Computed values

* zinc orthoarsenite (Pbam, No. 55): r2SCAN meta-GGA bulk modulus 54 GPa
* lanthanum oxyiodide (P4/nmm, No. 129): r2SCAN+rVV10 bulk modulus 32 GPa
* GeNb₂Te₄ (P2₁/c, No. 14): r2SCAN+rVV10 bulk modulus 39 GPa
* HfRhPd2 (P4/mmm): r2SCAN meta-GGA bulk modulus 209 GPa